formula  system  functional  remark  result
the gas-phase reaction BMe2(StBu) → BMe2(SH) + Me2C=CH2  -  PBE0-D3(BJ)  not checked against measurements  reaction enthalpy at 298 K 76.0 kJ/mol; reaction entropy at 298 K and 1 bar 182 J/(mol K)
gas-phase reaction VFCl3 → VCl3 + F  -  CCSD(T)//PBE0-D3(BJ)  the program warned about an electronic state  bond dissociation enthalpy at 298 K 455.4 kJ/mol
bare W(110)  HfCl4 adsorbed on a full inhibitor layer of trimethylamine (bound by NMe3 → C3H8N* + ½ H2; 3.4 per nm²), less one molecule per cell,, 1.48 nm² cell  rev-vdW-DF2//r2SCAN+rVV10  not checked against measurements  molecular adsorption energy (negative if bound) -0.48 eV
otherwise Cl-terminated Si(001)-(2×1)  reaction SiF4(g) → SiF3* + F* (dissociative adsorption) at the two atoms of one dimer (bare Si and bare Si), calculated in a cell of 2.36 square nanometers  r2SCAN+rVV10  -  Si-Si distance at the transition state (a bond that the reaction forms) 2.84 Å; F-Si distance at the transition state (a bond that the reaction forms) 1.91 Å; Si-F distance at the transition state (a bond that the reaction breaks) 1.72 Å